ZnTe, doped with 10^19.9 cm⁻³ As, grown at 700 °C with anion share 0.3 | VASP (PBEsol) (remark: in holes, at the solubility limit) | log10 of the doping limit per cm³: 20.08
4H polytype of SiC containing 10^19.6 Al dopant atoms/cm³ after 1800 °C growth in a 10^−1 bar hydrogen ambient with anion share 1 followed by annealing at 1200 °C | VASP (PBEsol with hybrid band edges) (remark: hydrogen from H2 or its compound with the anion, whichever gives it the lower chemical potential; in holes, at the solubility limit) | log10 of the doping limit per cm³: 17.36
10^18.5 cm⁻³ Zn-doped GaSb from growth at 700 °C and anion share 0 | VASP (PBEsol) (remark: in holes, at the solubility limit) | log10 of the doping limit per cm³: 20.55
GaAs–GaP alloy (50% GaP) doped with Be to 10^18.55 cm⁻³, grown at 1000 °C, anion share 0.57 and a hydrogen partial pressure of 10^−1 bar, with a post-growth anneal at 550 °C | Our DFT code (r2SCAN) (remark: in holes, at the solubility limit) | log10 of the doping limit per cm³: 20.56
10^19.95 cm⁻³ Na-doped SnS from growth at 700 °C and anion share 1 | Our DFT code (r2SCAN) (remark: in holes, at the solubility limit) | log10 of the doping limit per cm³: 20.74
WS2, doped with 10^20.7 cm⁻³ Ta, grown at 1100 °C with anion share 0.6 | HSE06 defect energies with mass action (remark: in holes, at the solubility limit) | log10 of the doping limit per cm³: 20.75
10^19.5 cm⁻³ Ca-doped GaAs from growth at 550 °C and anion share 0.8 | VASP (PBEsol) (remark: in holes, at the solubility limit) | log10 of the doping limit per cm³: 16.40
ZnTe, doped with 10^19.3 cm⁻³ As, grown at 1000 °C with anion share 0 | Our DFT code (r2SCAN) (remark: in holes, at the solubility limit) | log10 of the doping limit per cm³: 20.38
SnSe, doped with 10^17.5 cm⁻³ K, grown at 700 °C with anion share 1 | VASP (PBEsol with hybrid band edges) (remark: in holes, at the solubility limit) | log10 of the doping limit per cm³: 19.98
10^16.77 cm⁻³ Nb-doped MoSe2 from growth at 440 °C and anion share 0 | HSE06 defect energies in mass action (remark: in holes, at the solubility limit) | log10 of the doping limit per cm³: 18.50
4H-SiC:Al,Ge ([Al] = 10^19.6 cm⁻³, [Ge] = 10^19.8 cm⁻³, growth temperature 1525 °C, anion share 1) | VASP (PBEsol) (remark: in holes, at the solubility limit) | log10 of the doping limit per cm³: 19.46
Ge:Ga ([Ga] = 10^20.15 cm⁻³) grown at 900 °C | Our DFT code (r2SCAN) (remark: in holes, at the solubility limit) | log10 of the doping limit per cm³: 20.94
10^20.54 cm⁻³ Be-doped GaSb from growth at 700 °C and anion share 1 | VASP (PBEsol) (remark: in holes, at the solubility limit) | log10 of the doping limit per cm³: 20.56
GaAs doped to 10^19.25 cm⁻³ with beryllium, grown at 550 °C in 10^−1 bar of hydrogen with the anion chemical potential a fraction 0.75 of the way from the anion-poor to the anion-rich limit, and subsequently annealed at 550 °C | VASP (PBEsol with hybrid band edges) (remark: in holes, at the solubility limit) | log10 of the doping limit per cm³: 19.60
10^19.4 cm⁻³ Nb-doped MoS2 from growth at 675 °C and anion share 0.1 | VASP (PBEsol with hybrid band edges) (remark: in holes, at the solubility limit) | log10 of the doping limit per cm³: 18.33
10^20.38 cm⁻³ Si-doped GaSb from growth at 520 °C and anion share 0.5 | Our DFT code (r2SCAN) (remark: in holes, at the solubility limit) | log10 of the doping limit per cm³: 19.87
10^15.8 cm⁻³ As-doped MoSe2 from growth at 1100 °C and anion share 0.7 | VASP (PBEsol with hybrid band edges) (remark: in holes, at the solubility limit) | log10 of the doping limit per cm³: 17.46
(Zn, Te)-codoped GaSe (10^17.6 and 10^20.5 cm⁻³, respectively) grown at 900 °C and an anion share of 1 | VASP (PBEsol with hybrid band edges) (remark: in holes, at the solubility limit) | log10 of the doping limit per cm³: 15.70
10^19.05 cm⁻³ Be-doped BP from growth at 1100 °C and anion share 0.4 | VASP (PBEsol with hybrid band edges) (remark: in holes, at the solubility limit) | log10 of the doping limit per cm³: 18.79
(Cd, Se) co-doped GaAs–25% AlAs (10^18.65 cm⁻³ Cd, 10^16.5 cm⁻³ Se) grown at 400 °C and anion share 0.39 | VASP (PBEsol with hybrid band edges) (remark: in holes, at the solubility limit) | log10 of the doping limit per cm³: 15.66
diamond (C), doped with 10^20.4 cm⁻³ B, grown at 1500 °C | VASP (PBEsol) (remark: in holes, at the solubility limit) | log10 of the doping limit per cm³: 19.70
GaAs–AlAs alloy (30% AlAs) doped with Mg to 10^20.7 cm⁻³, grown at 900 °C, anion share 0.75 and a hydrogen partial pressure of 10^−1 bar, with a post-growth anneal at 400 °C | VASP (PBEsol with hybrid band edges) (remark: in holes, at the solubility limit) | log10 of the doping limit per cm³: 18.84
10^17.05 cm⁻³ Zn-doped GaP from growth at 800 °C and anion share 0.7 | Our DFT code (r2SCAN) (remark: in holes, at the solubility limit) | log10 of the doping limit per cm³: 19.85
GaAs, doped with 10^17.9 cm⁻³ Zn, grown at 750 °C with anion share 0.5 | VASP (PBEsol with hybrid band edges) (remark: in holes, at the solubility limit) | log10 of the doping limit per cm³: 19.78
Si:Al ([Al] = 10^19 cm⁻³) grown at 1100 °C | Our DFT code (r2SCAN) (remark: in holes, at the solubility limit) | log10 of the doping limit per cm³: 19.75
GaP, doped with 10^17.7 cm⁻³ Be, grown at 700 °C with anion share 0.7 and 10^−2 bar of hydrogen, annealed at 500 °C | VASP (PBEsol with hybrid band edges) (remark: in holes, at the solubility limit) | log10 of the doping limit per cm³: 18.23
Si:Zn ([Zn] = 10^16.95 cm⁻³) grown at 900 °C | Our DFT code (r2SCAN) (remark: in holes, at the solubility limit) | log10 of the doping limit per cm³: 15.68
Cu2O, doped with 10^18 cm⁻³ Mg, grown at 700 °C with anion share 1 | Our DFT code (r2SCAN) (remark: in holes, at the solubility limit) | log10 of the doping limit per cm³: 19.39
Si:B ([B] = 10^16.7 cm⁻³) grown at 1100 °C | VASP (PBEsol with hybrid band edges) (remark: in holes, at the solubility limit) | log10 of the doping limit per cm³: 19.78
10^19.6 cm⁻³ Be-doped BAs from growth at 900 °C and anion share 0.5 | HSE (25% exact exchange, 33% in cubic BN) defect energies in mass action (remark: in holes, at the solubility limit) | log10 of the doping limit per cm³: 19.02
BAs doped to 10^18.9 cm⁻³ with silicon, grown at 825 °C in 10^0 bar of hydrogen with the anion chemical potential a fraction 0 of the way from the anion-poor to the anion-rich limit, and subsequently annealed at 600 °C | Our DFT code (r2SCAN) (remark: in holes, at the solubility limit) | log10 of the doping limit per cm³: 18.97
silicon containing 10^20.37 gallium atoms per cm³, grown in a 10^0 bar hydrogen atmosphere at 1200 °C and then heat-treated at 600 °C | HSE (25% exact exchange in Si, 33% in Ge) defect energies with mass action (remark: in holes, at the solubility limit) | log10 of the doping limit per cm³: 20.06